First-principles data

Q: What does r²SCAN give for interstitial hydrogen paired with a magnesium dopant on a hafnium site (H_{i}–Mg_{Hf}) in monoclinic HfO2 in P2_1/c (remark: the host may rearrange around Mg_Hf–H_i(+1))?
A: The transition level above valence band (+1/-1) is 0.18 eV.

Task: estimate the HSE result for B on C's site next to a vacancy of Si in 4H-SiC in P63mc (remark: B_C–v_Si(-1) can rearrange into a lower defect; B_C–v_Si(-2) can rearrange into a lower defect; B_C–v_Si can rearrange into a lower defect).
Answer: transition level above valence band (-1/-2) 2.37 eV and transition level below conduction band (-1/-2) 0.77 eV

Task: estimate the r²SCAN with HSE06 band edges result for a boron dopant on a silicon site (BSi) in orthorhombic NaAlSiO4 in Pca2_1 (4a (0.22, 0.05, 0.37)) (remark: further charges may be stable).
Answer: transition level above valence band (0/-1) 3.07 eV and transition level below conduction band (0/-1) 3.45 eV

Q: What does r²SCAN with HSE06 band edges give for Co on Cu's site in Na2CuH3 in Cmce?
A: The transition level above valence band (+2/+1) is 0.18 eV, the transition level below conduction band (+2/+1) is 3.46 eV, the transition level above valence band (+1/0) is 1.34 eV, the transition level below conduction band (+1/0) is 2.31 eV, the transition level above valence band (0/-1) is 2.71 eV and the transition level below conduction band (0/-1) is 0.94 eV.

Q: What does HSE give for a missing copper atom (VCu) in trigonal Ca3Cu2Zn2As4 in P-3m1?
A: The transition level above valence band (0/-1) is 0.00 eV and the transition level below conduction band (0/-1) is 0.67 eV.

Q: What does HSE give for B vacancy in B2AsP in P-4m2 (remark: further charges may be stable)?
A: The transition level above valence band (+1/0) is 0.13 eV, the transition level below conduction band (+1/0) is 1.67 eV, the transition level above valence band (0/-1) is 0.82 eV, the transition level below conduction band (0/-1) is 0.99 eV, the transition level above valence band (-1/-2) is 1.30 eV and the transition level below conduction band (-1/-2) is 0.51 eV.

Task: estimate the r²SCAN with HSE06 band edges result for a missing lanthanum atom (VLa) in orthorhombic La(CN2)F in Cmcm (remark: further charges may be stable).
Answer: transition level above valence band (+1/-1) 0.56 eV, transition level below conduction band (+1/-1) 3.40 eV, transition level above valence band (-2/-3) 1.23 eV and transition level below conduction band (-2/-3) 2.72 eV

Task: estimate the r²SCAN with HSE06 band edges result for a phosphorus dopant on a silicon site (PSi) in orthorhombic Cu2HgSiSe2S2 in Fmm2.
Answer: transition level above valence band (+1/0) 1.30 eV and transition level below conduction band (+1/0) 0.01 eV